Task: estimate the r²SCAN+rVV10 result for a surface Al atom (bonded to 6 Ni and 3 Al, and to Cl of the adsorbate; 0.1 Å above the adsorbate-free surface's top heavy atom) beside intact adsorbed WOCl4 on bare NiAl(110) surface (at a coverage of 1.08/nm²) (remark: partly dissociated, with a bond stretched by over 18%).
Answer: minimum bond distance r_min(Al–Ni) 2.49 Å, max. Al-Ni bond distance 2.63 Å, d_min(Al–Al) 2.88 Å, maximum Al–Al bond length 3.01 Å and substrate–adsorbate bond distance d(Al–Cl) 2.40 Å